nickelphosphide (Ni₃P), at a temperature of 300 K
functional: DFT (r2SCAN)
median heat-carrier MFP: 22 nm
median group velocity vg of the heat carriers: 2.6 km/s
thermal-conductivity-weighted median phonon lifetime: 6.6 ps

C₁₀H₁₆Li₄N₂O₁₀ (P1̄, triclinic), mobile electrons
functional: HSE06+SOC
remark: The electrons are so heavy that they may hop rather than move in bands, which the calculation assumes
absolute Seebeck coefficient S(T = 300 K) at doping level N = 1e+18 cm⁻³: -756 uV/K
absolute Seebeck coefficient S(T = 300 K) at doping level N = 1e+19 cm⁻³: -557 uV/K
absolute Seebeck coefficient S(T = 300 K) at doping level N = 1e+20 cm⁻³: -358 uV/K
absolute Seebeck coefficient S(T = 300 K) at doping level N = 1e+21 cm⁻³: -150 uV/K

Ga₅Y₃O₁₂ (Ia3̄d, cubic)
functional: DFT (r2SCAN)
highest lattice vibrational frequency: 750 cm⁻¹
mean phonon frequency: 365 cm⁻¹
equivalent Debye temperature for the first phonon frequency moment: 701 K
widest gap in the phonon density of states: 21 cm⁻¹
zero-point energy (ZPE): 67.9 meV per atom
isochoric specific heat capacity (298 K): 0.470 J/g·K
experimental value: Debye temperature 584.5 K (garnet)

SnNdLi (P6₃mc, hexagonal)
functional: DFT (r2SCAN)
root-mean-square displacement of lithium along the c axis at 298 K: 0.214 angstrom
√⟨u_⊥c²⟩ of Li at 298 K: 0.109 angstrom
root-mean-square displacement of neodymium along the c axis at 298 K: 0.084 angstrom
√⟨u_⊥c²⟩ of Nd at 298 K: 0.099 angstrom
root-mean-square displacement of tin along the c axis at 298 K: 0.104 angstrom
√⟨u_⊥c²⟩ of Sn at 298 K: 0.084 angstrom

marokite-type Mn₃O₄
functional: r2SCAN+U
root-mean-square displacement of manganese atoms along a at 298 K: 0.075 angstrom
root-mean-square displacement of manganese atoms along b at 298 K: 0.070 angstrom
root-mean-square displacement of manganese along the c axis at 298 K: 0.077 angstrom
root-mean-square displacement of oxygen atoms along a at 298 K: 0.084 angstrom
root-mean-square displacement of oxygen atoms along b at 298 K: 0.076 angstrom
root-mean-square displacement of oxygen along the c axis at 298 K: 0.077 angstrom

paralstonite Ba₀.₅Ca₀.₅CO₃
functional: DFT (r2SCAN)
nearest-neighbour C–O distance: 1.29 angstrom
nearest-neighbour Ca–O distance: 2.37 angstrom
nearest-neighbour Ba–O distance: 2.79 angstrom

AlSrSiN₃ (P2₁, monoclinic)
functional: DFT (r2SCAN)
volume: 12.2 Å³ per atom

ordered Sr₀.₅Ca₀.₅O (I4₁/amd, tetragonal), at a temperature of 300 K
functional: DFT (r2SCAN)
frequency below which phonons contribute 50% of κL: 56 cm⁻¹
frequency below which phonons contribute 90% of κL: 179 cm⁻¹

BaTeS₂ (Imm2, orthorhombic)
functional: r2SCAN+SOC
remark: The undoped crystal's own electrons and holes change the coefficient by 10 μV/K or more up to 10¹⁸ per cm³ at 900 K, and the second set's often at heavier doping and lower temperature too. Those values hang on the gap, and on giving electrons and holes the same relaxation time. r2SCAN usually makes a gap too narrow. HSE06 gives these bands a gap of 1.64 eV
intrinsic σ/τ along the a axis at 600 K: 0.00020 ×10¹⁸ per Ω m s
intrinsic σ/τ along the a axis at 900 K: 0.012 ×10¹⁸ per Ω m s
intrinsic electrical conductivity in the b direction divided by the relaxation time at 600 K: 0.00016 ×10¹⁸ per Ω m s
intrinsic electrical conductivity in the b direction divided by the relaxation time at 900 K: 0.0095 ×10¹⁸ per Ω m s
ratio of c-axis electrical conductivity to relaxation time at 600 K without doping: 8.9e-05 ×10¹⁸ per Ω m s
ratio of c-axis electrical conductivity to relaxation time at 900 K without doping: 0.0058 ×10¹⁸ per Ω m s

IrAlYO₆ (P3̄1c, trigonal)
functional: r2SCAN and HSE06
ωLO,max: 758 cm⁻¹

LaSiBO₅ stillwellite (P3₁, trigonal), at a temperature of 600 K
functional: DFT (r2SCAN)
median heat-carrier MFP: 13 nm
median group velocity vg of the heat carriers: 3.2 km/s
thermal-conductivity-weighted median phonon lifetime: 3.4 ps

ordered Zr₀.₅Ti₀.₅O₂ (I4₁/a, tetragonal)
functional: DFT (r2SCAN)
remark: has imaginary modes
most negative phonon frequency: -44 cm⁻¹
highest lattice vibrational frequency: 840 cm⁻¹
highest Γ-point LO phonon wavenumber: 839 cm⁻¹